Calculated properties

DFT-r2SCAN predicts that an In atom (bonded to 5 O at 2.10 to 2.39 Å) in a-InGaZnO (In:Ga:Zn = 3:2:1) (defect-free, melt-quenched sample 8) (remark: such values missed their lab check, which had only other elements; a learned potential made the glass) has a quadrupole coupling C_Q of ¹¹⁵In of 160 MHz and a field-gradient asymmetry η of 0.26.
DFT-r2SCAN predicts that an In atom (bonded to 5 O; 3.84 Å from the defect) at an O vacancy holding one H (charge -1; as H on metal; the missing O was bonded to 3 In; nearest metals In at 1.8 Å, In at 2.0 Å, In at 3.0 Å, In at 3.5 Å and Zn at 3.5 Å) in amorphous In-Zn oxide (In:Zn = 2:1) (remark: such values missed their lab check, which had only other elements; a learned potential made the glass; it may ionize in a larger cell; metals trap two of the electrons, and in HSE06 such forms are almost never as stable as charge +1; includes a lasting rearrangement of the glass) has a quadrupole coupling C_Q of ¹¹⁵In of 83 MHz and a field-gradient asymmetry η of 0.86.